We ran DFT (PBEsol) on Σ3 (111)[1$\bar{1}$0] symmetric tilt grain boundary of CsCl-structured RuAl with substitutional Ni on Ru sites (1.62 solute atoms per nm²) (remark: not checked against measurements; the solute's site lies off the boundary plane) and found that its segregation energy from the same sort of site in bulk RuAl (negative if bound) (most stable site) is 0.09 eV.